Computed values

unsupported (110) slab of rutile TiO$_{2}$ (space group P42/mnm) containing 6 cation layers, 2×1 cell, bare, 2 Lu_Ti + 1 V_O per 38 Å² cell, dopants in the second cation layer by PBEsol on r2SCAN+rVV10 geometries (remark: not checked against measurements) → solution energy (taking up bixbyite Lu2O3 and giving off rutile TiO2) 0.616 eV per Lu, change on doping in the vacuum-level step (face near the dopants minus far face) 0.31 eV
polar o-phase (Pca21) Hf$_{0.5}$Zr$_{0.5}$O$_{2}$ (001) film with 6 layers of metal ions and vacuum on both sides, polarization parallel to c, Hf and Zr on alternate planes, 1×2 cell, 2 × (OH⁻ added at the polarization's positive face, H⁺ added at its negative face), 2 Lu substituting Hf and 1 O vacancy per 53 Å² cell, dopants in the middle layers of the film by r2SCAN+rVV10 (remark: not checked against measurements; includes a rearrangement of a face) → solution energy (taking up bixbyite Lu2O3 and giving off monoclinic HfO2) -0.021 eV per Lu
polar o-phase (Pca21) ZrO$_{2}$ (001) film with 6 layers of metal ions and vacuum on both sides, bulk polarization along c, 1×2 supercell (53 Å²) containing 2 Lu in place of Zr in the central layers and 1 O vacancy, with 2 OH⁻ bound to the positive termination and as many H⁺ to the negative by PBEsol on r2SCAN+rVV10 geometries (remark: not checked against measurements; the doped film is only metastable; includes a rearrangement of a face) → solution energy (taking up bixbyite Lu2O3 and giving off monoclinic ZrO2) -0.093 eV per Lu